DFT results

Ca2HgI4 in R-3m, sheet, 2 layers
functional: DFT (LDA)
electron affinity: 3.27 eV

AlGa2P2Sb in Cm, no. 8, (010) surface, 4.0 Å film
functional: PBEsol+D3(BJ)
electron affinity: 3.74 eV

Cd3Mg2SSe4 in R3m, no. 160, (11-20) surface, 8.4 Å film
functional: DFT-PBEsol
electron affinity: 4.09 eV

Ge5S2Se2Te in R3m, no. 160, (11-20) surface, 7.8 Å film
functional: HSE12+SOC
electron affinity: 3.72 eV

BaH2TeO2F4 in Pmn21, (100) surface, 16.4 Å film
functional: rMS-RPBEl
electron affinity: 1.56 eV

monoclinic NbGdO4, (110) surface, 4.8 Å film
functional: DFT-r2SCAN
electron affinity: 1.93 eV

AuGeP2 in I-42d, no. 122, (110) surface, 7.8 Å film
functional: r2SCAN+SOC
electron affinity: 5.08 eV

Ga2Ag2SSe3 in C2, no. 5, (100) surface, 5.4 Å film
functional: DFT-r2SCAN
electron affinity: 4.42 eV

Al4GaN5 in Immm, no. 71, (001) surface, 7.2 Å film
functional: LAK
electron affinity: 3.54 eV

AgGe2As3 in Cc, no. 9, (010) surface, 12.2 Å film
functional: DFT-r2SCAN
electron affinity: 4.62 eV

AlInCl6 in C2, no. 5, ultrathin sheet, 1 layer
functional: rVV10
electron affinity: 4.42 eV

CuSrAs, (11-20) thin film, about 8 Å thick (on the ordered crystal's own axes), with Sb for the outermost As
functional: DFT-HSE06
electron affinity: 3.11 eV

Al3In2P4Sb in R3m, no. 160, (11-20) surface, 6.1 Å film
functional: sX-LDA
electron affinity: 4.93 eV

HgNO3I in Pnma, sheet, 2 layers
functional: HSE06+D3
electron affinity: 3.88 eV

UO2Br in Cmcm, no. 63, ultrathin sheet, 2 layers
functional: r2SCAN+D3(BJ)
electron affinity: 5.73 eV

Zn2Hg3Se2Te3 in Cm, no. 8, (010) surface, 4.3 Å film
functional: HSEsol
electron affinity: 3.48 eV

Ta2SrO6, (010) thin film, about 8 Å thick (on the ordered crystal's own axes)
functional: DFT-r2SCAN
electron affinity: 2.40 eV

half-Heusler RuVSb, (110) surface, 10.6 Å film
functional: MVS
electron affinity: 4.34 eV

PtZrSSe3 in Cm, no. 8, ultrathin sheet, 2 layers
functional: MS-PBEl
remark: doubtful
electron affinity: 4.56 eV

Ca2SnSe4 in Pbam, (010) surface, 17.5 Å film
functional: r2SCAN+SOC
electron affinity: 4.59 eV

VSe2 in R3m, no. 160, ultrathin sheet, 2 layers
functional: r2SCAN+rVV10
remark: doubtful
electron affinity: 5.27 eV

W2S3Te in P2/m, sheet, 1 layer
functional: HSE06+D3
remark: doubtful
electron affinity: 3.05 eV

In2GaAsSb2 in I-4m2, (100) surface, 6.6 Å film
functional: DFT-PBEsol
electron affinity: 4.40 eV

Li2CaBr4 in C2/m, (110) surface, 8.1 Å film
functional: DFT-PBEsol
electron affinity: 2.57 eV